Simulation summary

## Ti (space group P63/mmc), Os substituting for Ti at the I2 intrinsic stacking fault on (0001)
r²SCAN results
remark: this method missed its lab check; a lower structure may be missing; this method probably overstates the magnetism
Δγ per 1% of sites (dilute random solution estimate): -12.9 mJ/m²

## Hf (space group P63/mmc), Pb on Hf's site at the I2 stacking fault on (0001)
r²SCAN results
remark: this method missed its lab check
Δγ per 1% of sites (dilute random solution estimate): -33.1 mJ/m²